{"compound": "Ta2Ti", "space_group": "No. 139", "system": "Sn_Ta center, on 1 of 18 sublattice sites", "method": "HSEsol", "density of states within about 0.4 eV of the Fermi level [states/eV per atom]": 1.101}
{"compound": "Sn2AgGeAs4", "space_group": "No. 121", "method": "DFT (PBEsol)", "density of states within about 0.4 eV of the Fermi level [states/eV per atom]": 0.377}
{"compound": "Nb4AlC2P", "space_group": "P-6m2", "method": "hybrid DFT (HSE06)", "remark": "doubtful: the cell isn't fully relaxed", "density of states within about 0.4 eV of the Fermi level [states/eV per atom]": 0.306}
{"compound": "Ta3MgB8", "space_group": "No. 191", "system": "neutral H_i center, cell size N_atoms = 48", "method": "rVV10", "density of states within about 0.4 eV of the Fermi level [states/eV per atom]": 0.218}